{"formula": "Bi2Pd4Hf3Sb2", "sg": "#42", "case": "vanadium dopant on a Hf site (site 2 of 2), 1 in 9", "xc": "r²SCAN+D3(BJ)-ATM", "net magnetic moment of the simulation cell (spin only) [μ_B]": 1, "maximum local spin moment [μ_B]": 1.995}
{"formula": "TaLaO4", "sg": "#36", "case": "Ba_La, 1 in 4", "xc": "r²SCAN", "net magnetic moment of the simulation cell (spin only) [μ_B]": 1, "maximum local spin moment [μ_B]": 0.489}